First-principles data

- GaAuZr6 in Pm-3: BLYP ΔH_f -0.3 eV/atom
- PbLiCsF6 in P312: r²SCAN+rVV10 conduction-band effective mass 1.10 m_0
- AlIn2MgSr in I-4m2: HSE06 D(E) averaged from about 0.2 eV below to about 0.2 eV above E_F 0.222 states/eV per atom
- Mg2YPd3 in P4/mmm: LDA D(E) averaged from about 0.2 eV below to about 0.2 eV above E_F 0.458 states/eV per atom